Calculated properties

Crystal  Symmetry  System  Functional  Remark  Result
NiCp(NO) adsorbed on Si-terminated NiSi2(111) precovered with 15.6 Si per nm²  -  A = 1.15 nm²  rev-vdW-DF2  the surface itself rearranges  net adsorbate charge (Bader partitioning of the electron density) -1.83 e; adsorption-induced work function change -0.38 eV; top harmonic vibrational frequency of the adsorbed species 3159 1/cm
HF attack on a Ge(SiH3)(OH)2-SiH3 cluster representing SiGe with Ge–Si bond rupture in aqueous medium  -  no further explicit waters, etchant at 1 mol/L, direct path with no adduct  B3LYP-D4/C-PCM  this method missed its lab check; ωB97M-V's barriers for Ge and SiGe are far above those from measured etch rates  free energy difference at 25 °C between the two points that fix the ωB97M-V barrier (upper minus lower) 186.0 kJ/mol
baddeleyite (zirconia)  -  Nb–Sr defect pair (Nb(Zr)–Sr(Zr)), charge -2, spin 1/2, about C1 symmetry, nucleus: Sr with 7 O at 2.29 to 2.48 Å, part of the defect, 3.34 Å from the atom with the most spin  HSE06 hybrid DFT  -  ⁸⁷Sr quadrupolar coupling constant CQ 40.8 MHz; EFG asymmetry parameter η 0.63; Voronoi spin population of the atom 0.000 electrons
one additional S atom incorporated in an amorphous WSi2 matrix  -  in one cell, at the highest saddle of the easiest endless path, with nearby atoms Si 2.17, W 2.36, W 2.37, Si 2.45, W 2.78 Å away, without zero-point energy  r2SCAN meta-GGA  not checked against measurements; for H in metallic glasses such barriers are mostly above the measured ones; a learned potential made the glass  permeation activation energy (per atom, referenced to gas-phase triplet S2) 2.78 eV
a shorted capacitor of wurtzite Al0.67Sc0.33N (0001) between Mo(110) electrodes  -  8 cation planes thick, ordered alloy with zigzag chains of the rarer cation, bcc Mo strained to fit the film, abrupt single-domain model, with Hf in place of all the outermost cations at its top interface, polarized away from the top interface  LDA on r2SCAN+rVV10 geometries  the same calculation in HSE06 missed its lab check  electron barrier height for polarization directed away from the interface 0.71 eV; electron barrier Φe at the interface with positive bound polarization charge 1.11 eV; depth of the valence-band maximum below the electrode Fermi level (P away from the interface) 2.07 eV; Schottky barrier for holes ΦBp (P toward the contact) 1.67 eV
amorphous In-Zn oxide (In:Zn = 1:2)  -  mean spectrum of 8 random O atoms, defect-free, quenched sample 3, 1 eV broadening, energy scale calibrated to ZnO's measured peak  LAK with a full core hole on r2SCAN geometries  such values missed their lab check; a learned potential made the glass  photon energy at which the O K-edge absorption cross section first reaches 0.25 Mb 531.73 eV; normalized first moment of the O K-edge XAS spectrum over 528–548 eV 538.55 eV; energy of the sole O K-edge XANES peak 534.2 eV
amorphous GaZnO_x (Ga/Zn = 2/1)  -  O atom (bonded to 2 Ga and 1 Zn; 2.43 Å from the defect) at an O vacancy with one H 2.0 Å away (charge -1; as H on metal; the missing O was bonded to 2 Ga and 2 Zn; the metals nearest to the vacant site are Ga at 1.5 Å, Zn at 1.6 Å, Ga at 2.0 Å, Zn at 2.7 Å and Zn at 2.8 Å)  LAK on r2SCAN geometries  such values missed their lab check; a learned potential made the glass; metals trap two of the electrons  ¹⁷O quadrupolar coupling constant C_Q -2.59 MHz
AlH(CH3)2* → AlH(CH3)* + CH3* on CH3-precovered (7.8 nm⁻²) Al/Ir-terminated IrAl(110)  -  A = 1.02 nm²  rev-vdW-DF2  this method missed its lab check on clean surfaces' barriers; the saddle has no imaginary mode on a rigid slab; the surface itself rearranges; the layer rearranges into a higher form than its reference, and a lower one may exist; any barrier to entering the layer is left out  Ea,app (from the gas-phase reactant) 1.16 eV
monoclinic gallium oxide  -  Br on the O site, O sublattice position coordinated by 3 Ga atoms, mean separation 1.91 Å, total spin magnetization 0 μB (charge state +3), 1 μB (charge state +2)  DD-r2SCAN  one charge is never the lowest (negative U); such values missed their lab check  reorganization energy in charge state +2, from the optimized geometry of charge state +3 2.96 eV
wurtzite GaN  P63mc  Mn on Ga's site next to interstitial F, charge +1, spin 1, about Cs symmetry, nucleus: Mn with 1 F at 1.85 Å and 4 N at 1.87 to 1.91 Å, part of the defect and with the most spin  HSE06 hybrid DFT  transition-metal guests' couplings missed their lab check; may be spin-contaminated; the orbital term is left out, and may be large  isotropic part of the manganese-55 hyperfine interaction -73.5 MHz; A_aniso(⁵⁵Mn) (A∥ = A_iso + 2A_aniso) 4.39 MHz
aluminum in place of an tungsten atom in amorphous W2N  -  averaged over sites  RPBE on r2SCAN geometries  not checked against measurements; a learned potential made the glass; some hops end in hardly any well; sites were chosen for an easy hop of the host's atom  activation energy of the vacancy hop relative to that of W itself (difference in barriers minus vacancy binding) -0.84 eV
•Ge≡Si3 dangling-bond center close to the SiO2/relaxed Si0.75Ge0.25(001) interface  -  0.5 Å into the Si0.75Ge0.25 from interface 2, total charge +1, reaction: Ge-H + H on an anion → bare Ge + H2  r2SCAN + transition-state theory with a kT/h prefactor  one path at one site in one model; may include a change elsewhere in the stack; the same calculation in HSE06 missed its lab check  log₁₀ of the forward reaction rate (s⁻¹) including zero-point energy at 125 °C 8.1; log₁₀ of the forward reaction rate (s⁻¹) including zero-point energy at 400 °C 10.3; log10 of the ZPE-corrected reverse rate constant in s⁻¹ at 125 °C 10.2; log10 of the ZPE-corrected reverse rate constant in s⁻¹ at 400 °C 11.5
cubic ordered ZnSe0.25S0.75  P-43m  Ge on the Se site, chemically ordered alloy  HSE06 hybrid DFT  -  emission FWHM at room temperature for hole capture in charge state -1 0.39 eV
diamond cubic Si  Fd-3m  S on Si's site next to Sn on Si's site, charge +1, spin 1/2, about C3v symmetry, nucleus: Si with 4 Si at 2.35 to 2.36 Å, 8.12 Å from the atom with the most spin, mean of 3 alike  HSE06 hybrid DFT  probably depends on the cell's size; the isotropic part lacks core polarization  isotropic hyperfine constant a(²⁹Si) -9.65 MHz; anisotropic HF interaction constant b for ²⁹Si (defined by A∥ = a + 2b) -0.23 MHz
inward diffusion of C at the Si-terminated (021) face of the C49 phase of TiSi2  -  axes a < c < b, 1.2 C atoms/nm², from its most stable site on the surface to that up to 2.37 Å deep  rev-vdW-DF2  not checked against measurements; the real surface would probably be partly covered by its own adatoms  overall energy barrier without zero-point correction 1.55 eV; ZPE-corrected barrier minus uncorrected barrier -0.04 eV; attempt frequency ν0 (T = 300 °C) 6.8e+12 s⁻¹
C  Fd-3m  O on C's site next to S on C's site, charge +1, spin 1/2, about Cs symmetry, nucleus: O with 2 C at 1.39 Å, part of the defect, 2.02 Å from the atom with the most spin  DD-PBE0 on HSE06 geometries  -  isotropic hyperfine parameter a for ¹⁷O -153 MHz; anisotropic part b of the ¹⁷O hyperfine interaction (A∥ = a_iso + 2b) -12.4 MHz; eQV_zz/h at the ¹⁷O nucleus -13.3 MHz; Voronoi spin population of the atom 0.088 electrons